Calculated properties

formula & case & functional & remark & enthalpy of sublimation at 298 K [kJ/mol] \\
\hline
solid Li2(diglyme)(hfac)2(H2O) & disordered molecular crystal modeled as ordered, space group P-1, 2 formula units in the primitive cell & r2SCAN+rVV10//rev-vdW-DF2 & the same calculation in rev-vdW-DF2 missed its lab check on differences between like compounds & 192.2 \\
solid Mn(C5H4tBu)2 & 2 formula units per primitive cell of the P21/c molecular crystal & r2SCAN+rVV10//rev-vdW-DF2 & the same calculation in rev-vdW-DF2 missed its lab check on differences between like compounds & 110.3 \\
sublimation 1/2 Al2(C7H17N2O)2(Me)4(s) → AlC9H23N2O(g) (C7H17N2O has SMILES CN(C)CC([O-])CN(C)C) & molecular crystal, space group P-1, 1 formula unit per primitive cell, hypothetical, built from the In analogue's crystal structure with In swapped out, one ordered configuration of a disordered crystal & r2SCAN+rVV10//rev-vdW-DF2 & the same calculation in rev-vdW-DF2 missed its lab check on differences between like compounds & 135.2 \\
solid Cu(C14H28N3OS)2 (C14H28N3OS has SMILES CC(C)N(C(=O)N=C([S-])N(C(C)C)C(C)C)C(C)C) & molecular solid, P-1, 1 f.u. per primitive cell & PBE0-D4//rev-vdW-DF2 & the same calculation in rev-vdW-DF2 missed its lab check on differences between like compounds & 171.9 \\
solid Pd(C8H5F3NO)2 (C8H5F3NO has SMILES [O-]C(=Cc1ccccn1)C(F)(F)F) & molecular crystal, space group P-1, 2 formula units per primitive cell & PBE0-D4//rev-vdW-DF2 & the same calculation in rev-vdW-DF2 missed its lab check on differences between like compounds & 138.4 \\
solid C9H18N3O6Sb (SMILES CN(C)C(=O)[O][Sb]([O]C(=O)N(C)C)[O]C(=O)N(C)C) & molecular crystal, space group P21/c, 4 formula units per primitive cell & rev-vdW-DF2 & this method missed its lab check on differences between like compounds; this functional's sublimation energies depend on the pseudopotentials & 142.9 \\
solid C9H27Ge3P (SMILES [CH3][Ge]([CH3])([CH3])[P]([Ge]([CH3])([CH3])[CH3])[Ge]([CH3])([CH3])[CH3]) & molecular crystal, space group P21/c, 4 formula units per primitive cell, hypothetical packing copied from the Si analogue & r2SCAN+rVV10//rev-vdW-DF2 & the same calculation in rev-vdW-DF2 missed its lab check on differences between like compounds & 86.9 \\
solid Ir(cod)(C5H5) & molecular crystal, space group P21/c, 4 formula units per primitive cell, hypothetical packing copied from the Co analogue & r2SCAN+rVV10//rev-vdW-DF2 & the same calculation in rev-vdW-DF2 missed its lab check on differences between like compounds & 105.5 \\